1. Ba2Ru3O10 (space group P-1): r2SCAN-L density of electronic states g(E) within roughly 0.4 eV on either side of the Fermi level 0.612 states/eV per atom
2. Sn$_6$Au$_3$Pd (space group P2$_1$/c): HSE06 density of electronic states g(E) within roughly 0.4 eV on either side of the Fermi level 0.315 states/eV per atom